Calculated properties

| crystal | system | method | remark | core-level Al 2p3/2 binding-energy shift (relative to the substrate's own line) [eV] |
|---|---|---|---|---|
| clean a-Al₂O₃ slab | surface Al atom (bonded to 4 O, and to Cl of the adsorbate; 1.0 Å below the adsorbate-free surface's top heavy atom) beside intact adsorbed HfCl4, 0.90 nm⁻² coverage | HSE06 ΔSCF on r2SCAN+rVV10 geometries | its lab check passed, but had no case like this; one small patch, and a learned potential made the glass; at best metastable, as a reacted form is lower | 0.58 |